Computed values

Compound & Space group & Case & Method & Remark & Substitution energy [eV] \\
\hline
intermetallic Ti2Sn & P6_3/mmc & yttrium dopant on a tin site, sublattice concentration 1/12 & PET-OMAD-S (machine-learned potential) & - & 2.87 \\
indium gallium aluminum nitride (InGaAl3N5) & Cm & germanium dopant on an aluminum site (site 2 of 3), sublattice concentration 1/9 & LDA & doubtful: it includes the strain energy of another functional's geometry & 3.84 \\
intermetallic Fe4Pt4Ni5 & P-1 & cobalt dopant on a nickel site (next to 4 Fe and 8 Ni), sublattice concentration 1/10 & HSE & doubtful: it includes the strain energy of another functional's geometry & 0.27 \\
CdI2-type silicon(IV) sulfide & - & niobium dopant on a silicon site, sublattice concentration 1/9 & vdW-DF-cx & doubtful: it includes the strain energy of another functional's geometry & -0.20 \\
intermetallic PtAl5 & I4/mcm & gold dopant on a platinum site, sublattice concentration 1/4 & r²SCAN & - & 2.20 \\
Cu7Sn & Fm-3m & Bi substituting for Sn, 1 in 4 & r2SCAN+SOC & doubtful: it includes the strain energy of another functional's geometry & 1.56 \\
ordered Si0.5Ge0.25Sn0.25 & R3m & antimony dopant on a tin site (site 1 of 2), sublattice concentration 1/8 & r²SCAN & - & 0.71 \\
intermetallic W2MoAl8 & C2/m & mercury dopant on an aluminum site (next to 7 Al and 5 W), sublattice concentration 1/24 & r2SCAN+SOC & doubtful: it includes the strain energy of another functional's geometry & 2.06 \\
In5Ga3Se5S3 & P3m1 & antimony dopant on a sulfur site (site 1 of 3), sublattice concentration 1/9 & r2SCAN+D3(BJ) & - & 1.66 \\
aluminium nitride (AlN) & R3m & phosphorus dopant on a nitrogen site (site 2 of 5), sublattice concentration 1/35 & LDA & doubtful: it includes the strain energy of another functional's geometry & 5.09 \\
intermetallic ZrIrSn & P-62c & platinum dopant on an iridium site (10-fold site), sublattice concentration 1/12 & GGA-PBEsol & - & -0.56 \\
vanadium nickel silicide (VNiSi) & P3m1 & indium dopant on a silicon site (next to 4 Ni), sublattice concentration 1/12 & r2SCAN+rVV10 & doubtful: it includes the strain energy of another functional's geometry & 1.36 \\
intermetallic CsNa2Bi & P-3m1 & selenium dopant on a bismuth site, sublattice concentration 1/8 & r²SCAN & - & -1.30 \\
intermetallic Cr3Ir & Pm-3n & lithium dopant on an iridium site, sublattice concentration 1/8 & HSE & - & 1.67 \\
intermetallic AuCu5Sn4Bi2 & P3m1 & silicon dopant on a bismuth site (next to 6 Cu), sublattice concentration 1/6 & GGA-PBEsol & - & 0.21 \\
zirconium tin selenide (ZrSn3Se8) & P2/m & aluminum dopant on a tin site (site 1 of 2), sublattice concentration 1/9 & rVV10 & - & -0.62 \\